DFT results

DFT-PBEsol gives W3MoO12 (Pmmm) (+1.6% biaxial strain in the (010) plane, other dimensions held) (remark: doubtful: the gap is so narrow that the bands may be inverted) an electron effective mass of 0.22 m₀.
LAK predicts that CuAuPb2S2F2 (P-4m2) has an electron effective mass of 0.77 m₀.
TASK gives Pb2CdI6 (P-31m) an electron effective mass of 0.74 m₀.
DFT-r2SCAN predicts that wolframite-type TaGaO4 (P2/c) has an electron effective mass of 0.92 m₀.
DFT (LDA) gives GaLuB2O6 (R-3) an electron effective mass of 0.61 m₀.
PBEsol+D3 gives Cd5MgS6 (C222) an electron effective mass of 0.15 m₀.
mBJ predicts that Au2CdSiS3Se (Cm) has an electron effective mass of 0.63 m₀.
rVV10 gives C7H5P (Pc) (+0.5% uniaxial strain along [010]) an electron effective mass of 2.12 m₀.
rVV10 gives C20H17ClN2O4 (P1) (at 4.5 GPa) (remark: doubtful: the result may have an error that comes from the set-up or the analysis) an electron effective mass of 3.67 m₀.
DFT-r2SCAN predicts that HgNa2SiS3Se (Cm) has an electron effective mass of 0.24 m₀.
rVV10 predicts that C4F6 (R-3m) (at 6 GPa) (remark: doubtful) has an electron effective mass of 2.91 m₀.
HSE06+D3 gives rhombohedral S (R-3) (+2.25% biaxial strain in the (0001) plane, other dimensions held) an electron effective mass of 1.34 m₀.
DFT-r2SCAN predicts that Al2YLaO6 (Imm2) has an electron effective mass of 0.77 m₀.
TASK gives BiAlAg2O4 (P2/m) an electron effective mass of 0.71 m₀.
r2SCAN+SOC gives AlGa3BP5 (R3m) an electron effective mass of 0.22 m₀.
DFT (LDA) predicts that C26H18Se2 (P-1) (at 2 GPa) (remark: doubtful: the result may have an error that comes from the set-up or the analysis) has an electron effective mass of 5.11 m₀.
MS-PBEl predicts that C4H4Br2 (P-1) has an electron effective mass of 1.57 m₀.
rSCAN predicts that CoCdCsH6 (P312) (remark: doubtful) has an electron effective mass of 1.26 m₀.
DFT (LDA) predicts that CaSr5O6 (C2/m) (remark: doubtful) has an electron effective mass of 0.50 m₀.
r2SCAN+rVV10 predicts that B2S3 (P3121) has an electron effective mass of 1.61 m₀.
r2SCAN+rVV10 gives Ge3Bi2Te6 (R-3m) (+5.4% shear strain between [1-100] and [0001]) an electron effective mass of 0.14 m₀.
DFT-PBEsol gives Al2Ga2Sc3N7 (R3m) (+2.4% uniaxial strain along [11-20]) (remark: doubtful) an electron effective mass of 0.40 m₀.
SOGGA predicts that Al3Ga4As7 (R3) (at 2 GPa) has an electron effective mass of 0.33 m₀.
rev-vdW-DF2 gives GeAsSe (Pnna) (+0.75% biaxial strain in the (001) plane) an electron effective mass of 0.31 m₀.